Computed values

beta-Ga2O3 (C2/m), Zn on Ga's site next to interstitial Li, charge +2, spin 1, on the Ga site with 4 O at a mean 1.84 Å, about Cs symmetry, nucleus: Li with 4 O at 1.87 to 1.97 Å, 1 Zn at 2.50 Å and 1 Ga at 2.51 Å, part of the defect, 1.89 Å from the atom with the most spin by DD-PBE0 on HSE06 geometries → a$_{iso}$(⁷Li) -0.57 MHz, axial component b of the ⁷Li hyperfine tensor (A∥ = A$_{iso}$ + 2b) 2.31 MHz, e²qQ/h for ⁷Li 0.20 MHz, net spin within the atom's Voronoi cell 0.006 electrons